Task: estimate the r2SCAN+rVV10 result for GaBi3SeTe5 (space group Pm).
Answer: density 7.223 g/cm³, mean distance to the nearest neighbour 2.901 Å, lattice constant a 7.467 Å, lattice constant b 4.200 Å, lattice constant c 10.59 Å and β of the conventional cell 101.8 °

Task: estimate the HSE result for SbPO4 (antimony phosphate) (space group Cmcm).
Answer: calculated band gap 5.00 eV

Q: What does r²SCAN give for HfIr2Ga (space group I4/mmm) (-2.4% biaxial strain in the (001) plane)?
A: The strain normal to the (001) plane is 2.654 %.

Task: estimate the r2SCAN+D3(BJ) result for At2HLa (space group P63/mmc).
Answer: volume 31.8 Å³/atom